When the reaction Ir(C2H4)2(Cp)* → Ir(C2H4)(Cp)* + C2H4* on Ir(211) precovered with 1.6 (Cp) per nm² (supercell area of 1.82 nm²) is calculated with RPBE//rev-vdW-DF2 (remark: the clean surface was searched harder than the layer; the clean surface's value is doubtful), the coverage-induced shift of the transition-state energy from its clean-surface value, both relative to the gas phase is 3.30 eV.